Simulation summary

Task: estimate the vdW-DF-cx result for ScAg₃AsPO₈ (#8) (remark: doubtful: the cell and its end members may not have kept one structure).
Answer: mixing enthalpy with respect to C2/m ScAg₃As₂O₈ and C2/m ScAg₃P₂O₈ 3.943 meV atom⁻¹